Calculated properties

According to HSE03, the (100) surface plane of IrCs2FCl5 [I4mm] (10.7 Å film) has a maximum atom-resolved spin moment of 0.587 μB. At the r2SCAN level, Mo replacing Ag (MoAg) in 2H delafossite silver aluminate (1 in 8) (remark: doubtful: two programs disagree under PBEsol) shows a maximum atom-resolved spin moment of 2.531 μB. At the mBEEF level, BiIn2IrO8 [Cmmm] (remark: not the ground state) shows a maximum atom-resolved spin moment of 1.099 μB. At the AM05 level, AlFeLa2O6 [C2/m] shows a maximum atom-resolved spin moment of 3.890 μB. According to HSE06, Cr3TaS8 [R-3m] has a maximum atom-resolved spin moment of 2.884 μB. According to BEEF-vdW, Mg6Cd15SbTe20 [Cm] (remark: doubtful: the moment doesn't fit the electron count, so bands are partly filled on this k-mesh) has a maximum atom-resolved spin moment of 0.083 μB. According to r2SCAN, Na2MnNiO4 [P2/m] has a maximum atom-resolved spin moment of 2.880 μB. At the PBEsol level, the (100) surface plane of AlMn2Si [I4/mmm] (3.7 Å film) shows a maximum atom-resolved spin moment of 2.587 μB.